Computed values

With HSE, we obtain for an O vacancy in amorphous InGaZnO4 of low density (5.53 g/cm³) (168-atom sample no. 7) (remark: a learned potential made the glass; not checked against measurements) a macroscopic migration barrier, highest saddle on the easiest long-range path minus deepest-site energy, q = +2 of 1.69 eV.
With HSE, we obtain for oxygen vacancy in amorphous Ga2O3 (mean over samples) (remark: a learned potential made the glass; not checked against measurements) a macroscopic migration barrier, highest saddle on the easiest long-range path minus deepest-site energy, q = +2 of 1.74 eV.
Calculations on O-vacancy defect in an a-In-Zn-O film composition of In:Zn = 1:2 (atomic) (156-atom sample no. 3) with r²SCAN (remark: a learned potential made the glass; not checked against measurements) yield a macroscopic migration barrier, highest saddle on the easiest long-range path minus deepest-site energy, q = +2 of 1.28 eV.
Calculations on O-vacancy defect in an a-Ga-Zn-O film composition of Ga:Zn = 2:1 (atomic) (168-atom sample no. 3) with HSE (remark: a learned potential made the glass; not checked against measurements) yield a macroscopic migration barrier, highest saddle on the easiest long-range path minus deepest-site energy, q = +2 of 1.82 eV.